{"formula": "tetragonal RuRh₂Pt", "sg": "#119", "xc": "TPSS", "electronic density of states near the Fermi level (within about 0.2 eV) [states/eV per atom]": 1.212, "average Fermi velocity [10⁵ m/s]": 4.421}
{"formula": "trigonal RbAgTiF₆", "sg": "#149", "xc": "BEEF-vdW", "formation enthalpy [eV per atom]": -2.94}
{"formula": "orthorhombic RuGa₂", "sg": "#70", "case": "using the RuAl₂ cell parameters", "xc": "r2SCAN", "computed minimum direct band gap [eV]": 1.032}
{"formula": "Zr4CN3", "sg": "P-3m1", "xc": "r2SCAN-L", "electronic density of states near the Fermi level (within about 0.2 eV) [states/eV per atom]": 0.275}
{"formula": "tetragonal Hg₄S₂SeTe", "sg": "#121", "xc": "LDA", "computed band-gap energy [eV]": 0.00}
{"formula": "tetragonal ZrCuAg", "sg": "#107", "xc": "PBEsol", "V/N [Å^3/atom]": 16.6}
{"formula": "monoclinic SrAg₂SiSTe₃", "sg": "#8", "xc": "r2SCAN", "lowest zone-center optical phonon frequency (negative if imaginary) [cm⁻¹]": 12.68}
{"formula": "monoclinic AgPbCl₃", "sg": "#6", "xc": "r2SCAN", "conduction-band effective mass [mₑ]": 0.85}
{"formula": "CdMn2NAs", "sg": "Cmcm", "xc": "PBEsol", "electronic density of states near the Fermi level (within about 0.2 eV) [states/eV per atom]": 0.503, "maximum spin magnetic moment on a single atom [μB]": 1.637}
{"formula": "cubic NbPtGa", "sg": "#216", "case": "+1% uniaxial strain parallel to [001]", "xc": "r2SCAN", "computed minimum direct band gap [eV]": 0.675}
{"formula": "ZrMoN2", "sg": "P312", "xc": "PBEsol", "formation enthalpy [eV per atom]": -1.07}
{"formula": "rhombohedral ordered Zn₀.₈Hg₀.₂Te", "sg": "#160", "case": "using the Cd₄HgTe₅ cell parameters", "xc": "PBEsol0+SOC", "computed band-gap energy [eV]": 1.06}